Calculated properties

[DFT-r2SCAN] tellurantimony (Sb2Te3) (remark: the highest polar mode's): zone-center TO phonon frequency = 157 cm^-1
[rVV10] rock-salt LiH: zone-center TO phonon frequency = 557 cm^-1; vs experimental value: zone-centre TO phonon 592 cm⁻¹ (natural Li, infrared reflectivity)
[B3LYP] TiS3 in P21/m (remark: it relaxed far from the starting structure; the highest polar mode's): zone-center TO phonon frequency = 571 cm^-1
[DFT-r2SCAN] ZnWO4 in P2/c (remark: the highest polar mode's): zone-center TO phonon frequency = 868 cm^-1
[PBE+U] rock-salt CoO in Fm-3m (remark: the mean of the levels into which its lower symmetry splits it): zone-center TO phonon frequency = 311 cm^-1; vs experimental value: zone-centre TO phonon 347 cm⁻¹ (rock-salt, neutron scattering)
[HSE06+D3] rutile ZnF2 (remark: the highest polar mode's): zone-center TO phonon frequency = 387 cm^-1
[optB86b-vdW] clausthalite (PbSe): zone-center TO phonon frequency = 50.4 cm^-1; vs experimental value: zone-centre TO phonon 5.4 meV (far-infrared reflection)
[BLYP] NaCl-type BaSe: zone-center TO phonon frequency = 92.0 cm^-1; vs experimental value: zone-centre TO phonon 100 cm⁻¹
[revTPSS] cubic NbC: zone-center TO phonon frequency = 547 cm^-1; vs experimental value: zone-centre TO phonon 17 THz (zone-centre optical mode, TO and LO not distinguished)
[B3LYP] cubic CdTe: zone-center TO phonon frequency = 126 cm^-1; vs experimental value: zone-centre TO phonon 140 cm⁻¹ (cubic)
[revPBE] Li3NiCoMnO6 in C2 (remark: the highest polar mode's): zone-center TO phonon frequency = 554 cm^-1
[DFT-HSE06] fluorite-type PbF2: zone-center TO phonon frequency = 88.1 cm^-1; vs experimental value: zone-centre TO phonon 102 cm⁻¹ (fluorite, 298 K)
[BLYP] rutile-type MnF2 (remark: the highest polar mode's): zone-center TO phonon frequency = 311 cm^-1
[revTPSS] TlCl in Pm-3m: zone-center TO phonon frequency = 59.8 cm^-1; vs experimental value: zone-centre TO phonon 63.7 cm⁻¹ (table mostly at 300 K)
[revPBE] rock-salt EuS: zone-center TO phonon frequency = 180 cm^-1; vs experimental value: zone-centre TO phonon 186.5 cm⁻¹ (cubic, 2 K, IR measurement)
[r2SCANh] 2H-WSe2 (remark: the highest polar mode's): zone-center TO phonon frequency = 314 cm^-1